{"compound": "short-circuited metal-insulator-metal stack of Rh(110), tetragonal P42/nmc ZrO2(100) and Rh(110)", "system": "8 cation planes, film clamped to the polar phase's lattice, pseudocubic indices, fourfold axis in-plane along the polar phase's long axis, fcc Rh strained to the film, abrupt single-domain model", "method": "PBEsol with a finer k-mesh on r²SCAN+rVV10 geometries", "remark": "not checked against measurements", "energy relative to the same capacitor with a polar film [meV per formula unit]": 49}
{"compound": "vacant O site near the interface of SiO2 on the (001) surface of Si0.75Ge0.25 strained to Si", "system": "0.4 angstroms inside the SiO2 (amorphous) from interface 1", "method": "TASK", "remark": "one site in one model; one charge is only metastable; the same calculation in HSE06 missed its lab check", "transition level above valence band of Si0.75Ge0.25 (+2/+1) [eV]": -0.22, "transition level above valence band of Si0.75Ge0.25 (+2/0) [eV]": -1.77, "transition level above valence band of Si0.75Ge0.25 (+1/0) [eV]": -3.32}
{"compound": "non-crystalline Ga2O3", "system": "O atom (of a hydroxyl; neighbours Ga at 1.88 Å (which has 4 O), Ga at 1.93 Å (5 O); H at 0.979 Å; 0.98 Å from the defect) at an O vacancy holding two H (charge +2; as one H on metal and a hydroxyl; the missing O was bonded to 3 Ga; nearest metals Ga at 1.9 Å, Ga at 2.3 Å, Ga at 2.5 Å, Ga at 2.7 Å and Ga at 2.9 Å)", "method": "LAK ΔSCF on r²SCAN geometries", "remark": "a learned potential made the glass; without the cell's charged background, about 0.2 eV higher per unit of positive charge", "core-level O 1s binding-energy shift (relative to its element's mean in the defect-free film) [eV]": 1.99}
{"compound": "wurtzite ZnO", "space_group": "P63mc", "system": "Al on Zn's site next to Cu on Zn's site, charge +1, Cs symmetry, local vibrational mode: the 6th highest of 7, in a phonon gap", "method": "r²SCAN", "share of the mode's kinetic energy (on the defect's Al)": 0.31, "share of the mode's kinetic energy (on an O 1.79 Å from the defect's Al, the higher in share of 2 such)": 0.12, "share of the mode's kinetic energy (on an O 1.79 Å from the defect's Al, the lower in share of 2 such)": 0.11, "share of the mode's kinetic energy (on an O 1.80 Å from the defect's Al)": 0.08, "share of the mode's kinetic energy (on an O 1.77 Å from the defect's Al)": 0.04, "angle of the motion from the c axis (for the defect's Al) [degrees]": 73}